Calculated properties

Compound & Symmetry & Case & Functional & Remark & Relaxed interlayer spacing d_1,2 (layers numbered from the top) [Å] & Relaxed interlayer spacing d_2,3 (layers numbered from the top) [Å] & Relaxed interlayer spacing d_3,4 (layers numbered from the top) [Å] \\
\hline
MoP & P-6m2 & free-standing (11-20) nanofilm (thickness 1.13 nm), 7 atomic planes, ordered array of 5.6 H adatoms per nm² on the upper surface & DFT-r2SCAN & magnetic here, unlike the bulk, perhaps spuriously & 1.607 & 1.598 & 1.628 \\
TaSi2 & P6_222 & free-standing (10-10) nanofilm (thickness 1.61 nm), 23-layer slab, Si-terminated on both sides, outermost Si–Si interlayer spacing 0.66 Å before relaxation & DFT-r2SCAN & - & 0.531 & 0.662 & 0.685 \\
Ru2Al3 & I4/mmm & free-standing (101) nanofilm (thickness 1.26 nm), 21-layer slab, Al-terminated on both sides, outermost Al–Al interlayer spacing 0.58 Å before relaxation & DFT-r2SCAN & - & 0.327 & 0.571 & 0.528 \\